r2SCAN+rVV10//rev-vdW-DF2 gives the reaction Ru(CH3NC(CH3)NCH2)(Me-amd)(CO)2* → Ru(Me-amd)(CO)2* + CH3NC(CH3)NCH2* on Ru(10-15) (Me-amd: N,N'-dimethylacetamidinate) (remark: this method puts whole depositions too far uphill) a ΔE_rxn (species adsorbed separately) of -1.49 eV.